DFT results

Q: What does LDA give for rutile SnO2 (space group P42/mnm)?
A: The relative energy vs. the Cc polymorph is -476.9 meV/atom.